Simulation summary

crystal & case & theory & remark & ¹⁷O C_Q [MHz] & asymmetry parameter of the nuclear quadrupole interaction \\
\hline
a-InGaZnO (In:Ga:Zn = 2:3:1) & O atom (bonded to 2 Ga and 1 Zn at 1.84 to 1.94 Å), quenched, defect-free, sample ID 1 & DFT-r2SCAN & such values missed their lab check; a learned potential made the glass & 4.69 & 0.53 \\